Crystal & Space group & Case & Method & Remark & Result \\
\hline
Cu8Sn & I4/mmm & - & LDA & doubtful & electronic density of states near the Fermi level (within about 0.2 eV) 0.269 states/eV per atom \\
TaCoNi$_{2}$ & - & film, in (100) orientation,, ≈7 Å thick, Co → Fe substitution at the outermost Co sites & r2SCAN & - & electronic density of states near the Fermi level (within about 0.2 eV) 0.999 states/eV per atom; spin polarization near the Fermi level -22.72 %; largest atomic spin magnetic moment 2.973 Bohr magnetons \\
Nb$_{2}$MnPd & P4/mmm, tetragonal & (110) surface plane, 6.1 Å thick film & HSE03 & doubtful & electronic density of states near the Fermi level (within about 0.2 eV) 0.423 states/eV per atom \\
PdNi$_{2}$Zn$_{3}$ & P4/mmm, tetragonal & (110) surface plane, 5.9 Å thick film & GAM & doubtful & electronic density of states near the Fermi level (within about 0.2 eV) 0.407 states/eV per atom \\
BaAgCuSb$_{2}$ & - & film, in (100) orientation,, ≈7-Å-thick layer with the outermost Cu substituted by Li, indices in the ordered crystal's lattice basis & HISS & - & electronic density of states near the Fermi level (within about 0.2 eV) 0.337 states/eV per atom \\
Ti$_{5}$WZn$_{2}$ & I4/mmm, tetragonal & (100) surface plane, 9.0 Å thick film & BEEF-vdW & - & electronic density of states near the Fermi level (within about 0.2 eV) 1.529 states/eV per atom \\
MgHfZn & P4/nmm & - & rev-vdW-DF2 & - & electronic density of states near the Fermi level (within about 0.2 eV) 0.547 states/eV per atom \\
Ti$_{2}$MoMn$_{3}$ & - & film, in (110) orientation,, ≈8 Å thick, Mn → Fe substitution at the outermost Mn sites & PBEsol & - & electronic density of states near the Fermi level (within about 0.2 eV) 1.003 states/eV per atom; spin polarization near the Fermi level -24.92 %; largest atomic spin magnetic moment 0.820 Bohr magnetons \\
ScZrGe & P4/nmm, tetragonal & (001) surface plane, 15.0 Å thick film & HSE06 & - & electronic density of states near the Fermi level (within about 0.2 eV) 0.391 states/eV per atom \\
W$_{2}$Cr & I4/mmm, tetragonal & (001) surface plane, 13.7 Å thick film & r2SCAN & - & electronic density of states near the Fermi level (within about 0.2 eV) 0.793 states/eV per atom \\
CoPd$_{2}$ & Immm, orthorhombic & (001) surface plane, 16.2 Å thick film & BLYP & - & electronic density of states near the Fermi level (within about 0.2 eV) 1.083 states/eV per atom; spin polarization near the Fermi level -75.90 %; largest atomic spin magnetic moment 2.013 Bohr magnetons \\
Y$_{2}$CuAl$_{3}$ & P3m1, trigonal & (11$\bar{2}$0) surface plane, 4.4 Å thick film & HISS & - & electronic density of states near the Fermi level (within about 0.2 eV) 0.596 states/eV per atom \\
Sc$_{4}$InGaN$_{2}$ & P$\bar{6}$m2, hexagonal & (11$\bar{2}$0) surface plane, 4.8 Å thick film & LDA & - & electronic density of states near the Fermi level (within about 0.2 eV) 0.871 states/eV per atom \\
WAl & - & (001) film, about 11 Å thick, with Ni for the outermost Al & MS-B86bl & doubtful & electronic density of states near the Fermi level (within about 0.2 eV) 0.718 states/eV per atom \\
Ti$_{3}$Nb$_{2}$C$_{4}$ & C2/m, monoclinic & (001) surface plane, 19.6 Å thick film & r2SCAN+SOC & - & electronic density of states near the Fermi level (within about 0.2 eV) 0.447 states/eV per atom \\
Pt5Al & C2/m & - & PBEsol & - & electronic density of states near the Fermi level (within about 0.2 eV) 0.810 states/eV per atom \\